{"formula": "NiRe3Ti4", "sg": "P4/mmm", "xc": "DFT (r2SCAN)", "modulus of elasticity in shear [GPa]": 78, "Young's modulus E [GPa]": 209}
{"formula": "SiTeS", "sg": "Pbcm", "case": "temperature: 600, bands: hse06, carriers: electrons, doping: 19", "xc": "AMSET without the carriers' screening of phonons (r2SCAN's bands fitted to HSE06's, with spin-orbit coupling)", "Seebeck coefficient calculated with AMSET at 600 K and an electron concentration of 10¹⁹ cm⁻³ [μV/K]": -324, "(S²σ)_max (n-type, T = 600 K, AMSET) [μW/(cm K²)]": 4.7, "n-type PF_max at 600 K (AMSET, best axis) [μW/(cm K²)]": 6.0, "n-type power factor anisotropy at 600 K (AMSET, best-axis peak over worst-axis value at the same doping)": 1.6, "maximum n-type thermoelectric figure of merit at 600 K for an assumed κL": 0.25}
{"formula": "BaCuScS3", "sg": "Cmcm", "xc": "MPB, on r2SCAN with the gap of HSE06", "minimum pitch between two waveguides at 1310 nm [nm]": 1294}
{"formula": "GeSc4Te3", "sg": "R-3m", "xc": "r2SCAN+rVV10", "modulus of elasticity in shear [GPa]": 42, "Young's modulus E [GPa]": 105}
{"formula": "SSe2Zr2", "sg": "C2/m", "xc": "r2SCAN+rVV10", "volumetric mass density [g/cm3]": 5.64, "decomposition energy ΔEd (compound minus competing phases) [meV/atom]": 17, "cohesion energy [eV atom⁻¹]": 5.78, "electronic DOS g(EF) [per eV per atom]": 0.49}
{"formula": "SrZnBr4", "sg": "I41/a", "case": "(101) surface", "xc": "DFT (r2SCAN)", "specific surface energy [J/m2]": 0.2}
{"formula": "Pt12SmTh3", "sg": "P4/mmm", "xc": "DFT (r2SCAN)", "formation energy [eV atom⁻¹]": -1.1}
{"formula": "Zn2WO4", "sg": "Imm2", "case": "gap: G0W0, wavelength: 248, thickness: 500", "xc": "r2SCAN with independent particles and G0W0's gap", "difference in optical absorption threshold between polarizations [eV]": 0.18, "absorption coefficient at 248 nm [per μm]": 24.48, "photovoltaic efficiency limit for an absorber thickness of 500 nm [%]": 17.9, "IPA optical dielectric constant": 5.50}
{"formula": "bismuth oxyselenide", "sg": "I4/mmm", "xc": "DFT (r2SCAN)", "magnetic moment per atom [μB per atom]": 0.0}
{"formula": "HfN4Zr2", "sg": "Pnma", "case": "temperature: 300", "xc": "DFT (r2SCAN)", "r2SCAN BTE lattice thermal conductivity along c at 300 K [W/mK]": 3.22}
{"formula": "Ba2La2Se5", "sg": "Cmce", "xc": "r2SCAN+rVV10", "magnetic moment per atom [μB per atom]": 0.0}
{"formula": "OPdTi2Zr", "sg": "I4/mcm", "xc": "DFT (r2SCAN)", "magnetic moment per atom [μB per atom]": 0.0}
{"formula": "Er2TeO6", "sg": "P42/mnm", "xc": "DFT (r2SCAN)", "B0 [GPa]": 177}
{"formula": "Na5Gd4Si4O16F", "sg": "I-4", "case": "(110) surface", "xc": "DFT (r2SCAN)", "specific surface energy [J/m2]": 1.0}
{"formula": "Lu2TiO5", "sg": "Cmcm", "xc": "hybrid DFT (HSE06)", "theoretical minimum direct band gap [eV]": 4.95, "theoretical Eg (with SOC) [eV]": 4.85, "volumetric mass density [g/cm3]": 7.14, "decomposition energy ΔEd (compound minus competing phases) [meV/atom]": 61}
{"formula": "Sb8Te3", "sg": "R-3m", "xc": "r2SCAN+rVV10", "modulus of elasticity in shear [GPa]": 24, "Young's modulus E [GPa]": 58}
{"formula": "GeMgRb2Te4", "sg": "I-42m", "xc": "r2SCAN+rVV10", "modulus of elasticity in shear [GPa]": 12, "Young's modulus E [GPa]": 30}
{"formula": "ordered Ba0.2Sr0.8O", "sg": "R-3m", "xc": "hybrid DFT (HSE06)", "theoretical VBM–CBM gap [eV]": 4.2}
{"formula": "HfZn3", "sg": "P6_3/mmc", "xc": "r2SCAN+rVV10, for the best-conducting or the mean polarisation", "remark": "above a zero of ε1 at 0.89 eV that is too damped to count", "lowest plasmon energy for the most conductive or the average polarisation [eV]": 15.42}
{"formula": "hexagonal GST225", "sg": "P-3m1", "xc": "rev-vdW-DF2", "magnetic moment per atom [μB per atom]": 0.0}
{"formula": "NdCuOTe", "sg": "P4/nmm", "xc": "r2SCAN+rVV10", "volume [Å3/atom]": 20}
{"formula": "In5NiPu", "sg": "P4/mmm", "xc": "DFT (r2SCAN)", "formation energy [eV atom⁻¹]": -0.4}
{"formula": "Mg2P4PbSi", "sg": "I-4", "xc": "strained cells' stresses (r2SCAN)", "AMSET input longitudinal modulus [GPa]": 107}
{"formula": "AuIn2Y", "sg": "I4/mmm", "xc": "the Boltzmann equation for a metal (r2SCAN, scaled by Ziman's formula, with PBEsol's spin-orbit correction)", "Ziman resistivity ρe-ph at T = 77 K (r²SCAN plus SOC correction, if any) [micro-ohm cm]": 4.41}